Calculated properties

Calculations on a Hf atom (bonded to 6 O at 2.04 to 2.21 Å; 2.1 Å from the defect's centre; 4.0 Å into the orthorhombic Hf0.5Zr0.5O2 from the interface) at an O vacancy (charge 0; 4.5 Å into the orthorhombic Hf0.5Zr0.5O2 from the interface) in a stack of orthorhombic Hf0.5Zr0.5O2(100)/amorphous SiO2 stack with HSE06 (remark: one small model of the interface; the alloy is an ordered stand-in) yield a q_IAO(Hf) in the ground state of 1.32 e.
With HSE06, we obtain for a Hf atom (bonded to 5 O at 2.01 to 2.19 Å and 1 F at 2.11 Å; bonded to the added F; 5.7 Å into the amorphous HfO2 from the other interface) at an O vacancy with added F (charge +1; 5.5 Å into the amorphous HfO2 from the interface) in a stack of all-amorphous HfO2-on-In2O3 stack (remark: one small model of the interface) a q_IAO(Hf) in the ground state of 1.63 e.
Calculations on a Hf atom (bonded to 6 O at 2.03 to 2.27 Å; 2.2 Å from the defect's centre; 3.2 Å into the amorphous HfO2 from the SiO2/HfO2 interface nearest the channel's upper face) at an O vacancy (charge +2; 2.9 Å into the amorphous HfO2 from the SiO2/HfO2 interface nearest the channel's upper face) in a stack of HfO2-on-SiO2 dielectric stack on the (110) surface of silicon with HSE06 (remark: one small model of the interface; atoms move off their sites; the defect has rebonded away from its first site) yield a q_IAO(Hf) in the ground state of 1.54 e.
Calculations on a Hf atom (bonded to 6 O at 2.04 to 2.17 Å; 2.1 Å from the defect's centre; 1.6 Å into the monoclinic HfO2 from the interface) at an O vacancy (charge +2; 3.4 Å into the monoclinic HfO2 from the interface) in a stack of m-HfO2(001) on a-SiO2 with HSE06 (remark: one small model of the interface; atoms move off their sites; the defect has rebonded away from its first site) yield a q_IAO(Hf) in the ground state of 1.58 e.